{"formula": "Sn₄SiGe₅", "sg": "Imm2, no. 44", "xc": "PBEsol", "formation energy [eV/atom]": 0.1}
{"formula": "Rb₄SnGe₃Sb₂Bi₂", "sg": "Cm, no. 8", "xc": "HISS", "average volume per atom [A^3/atom]": 36}